Calculated properties

r²SCAN gives Sc4SnSiO4 (Cmmm) a mass density of 3.960 g/cm^3, an average nearest-neighbour interatomic distance of 2.310 Å, a cell parameter a of 5.016 Å, a b lattice parameter of 13.02 Å, a unit-cell parameter c of 5.016 Å and an average distance d_avg from Sn to the 20 nearest atoms of 3.534 Å.